Calculated properties

Formula, Symmetry, Theory, Remark, Energy relative to the composition-weighted average of WO₃ and MoO₃ in their Pm3̄m forms [meV per atom]
ordered Mo₀.₅W₀.₅O₃, "P4/mmm, tetragonal", PBEsol0, doubtful: it includes the strain energy of another functional's geometry, 1.479